Simulation summary

Task: estimate the r2SCAN+rVV10 result for tricarbonyl(1,3-cyclohexadiene)ruthenium adsorbed on a full inhibitor layer of bis(dimethylamino)dimethylsilane (bound by SiMe2(NMe2)2 → SiC6H17N2* + ½ H2; 1.9 per nm²) on clean Ru(0001) (1.57 nm² supercell) (remark: not checked against measurements; it binds more strongly between the inhibitors).
Answer: molecular ΔE_ads (negative for binding) -0.59 eV

Task: estimate the r2SCAN meta-GGA result for an O atom (bonded to 1 In, 1 Ga and 1 Zn; 3.21 Å from the defect) at an O vacancy holding one H (charge -1; as H on metal; the missing O was bonded to 1 Ga and 3 Zn; nearest metals Ga at 1.8 Å, Zn at 1.9 Å, Zn at 2.2 Å, Zn at 2.6 Å and Zn at 3.3 Å) in amorphous InGaZnO_x (In/Ga/Zn molar ratio 1/3/6) (remark: such values missed their lab check; a learned potential made the glass; metals trap two of the electrons, and in HSE06 such forms are almost never as stable as charge +1).
Answer: ¹⁷O quadrupolar coupling constant C_Q 5.41 MHz and asymmetry parameter of the nuclear quadrupole interaction 0.37